Task: estimate the r2SCAN result for GaInO₃ (R3c) ((0001)-plane biaxial strain: +1.5%).
Answer: a-axis lattice constant 5.332 Å, unit-cell parameter c 13.63 Å, density 6.905 g/cm^3, average nearest-neighbor distance 1.988 Å, minimum distance from O to its nearest neighbors 1.952 Å and distance from O to its farthest first-shell neighbor 2.259 Å

Q: What does r2SCAN give for ordered CdS₀.₅Se₀.₅ (P4̄m2)?
A: The a-axis lattice constant is 4.251 Å, the unit-cell parameter c is 11.98 Å, the density is 5.152 g/cm^3 and the average nearest-neighbor distance is 2.590 Å.

Task: estimate the r2SCAN result for RhMgN (P4₂/mmc).
Answer: a-axis lattice constant 3.700 Å, unit-cell parameter c 5.828 Å, density 5.879 g/cm^3, average nearest-neighbor distance 2.018 Å and average distance from Mg to its 4 nearest neighbors 2.355 Å

Task: estimate the r2SCAN result for SnTa₂ (I4/mmm).
Answer: a-axis lattice constant 3.543 Å, unit-cell parameter c 9.064 Å, density 14.03 g/cm^3 and average nearest-neighbor distance 2.896 Å

Q: What does r2SCAN give for ordered GaAs₀.₅Sb₀.₅ (Cm) (+3% strain applied along the [100] axis)?
A: The a-axis lattice constant is 14.23 Å, the b is 4.164 Å, the unit-cell parameter c is 7.191 Å, the density is 5.333 g/cm^3, the average nearest-neighbor distance is 2.521 Å and the minimum distance from Sb to its nearest neighbors is 2.621 Å.

Q: What does r2SCAN give for LaCoAl5 (P4/mmm) (at 4.5 GPa)?
A: The a-axis lattice constant is 4.213 Å, the unit-cell parameter c is 6.947 Å, the density is 4.481 g/cm^3, the average nearest-neighbor distance is 2.608 Å, the minimum distance from Co to its nearest neighbors is 2.460 Å and the distance from Co to its farthest first-shell neighbor is 2.460 Å.

Task: estimate the r2SCAN result for Cd₄SSeTe₂ (R3m) (under 3 GPa).
Answer: a-axis lattice constant 4.050 Å, unit-cell parameter c 40.09 Å, density 7.139 g/cm^3, average nearest-neighbor distance 2.846 Å and mean bond length between the Cd site and its 6 nearest neighbours 2.876 Å

Q: What does r2SCAN give for CuAgZnSnS4 (I-4)?
A: The a-axis lattice constant is 5.504 Å, the unit-cell parameter c is 11.26 Å, the density is 4.713 g/cm^3 and the average nearest-neighbor distance is 2.349 Å.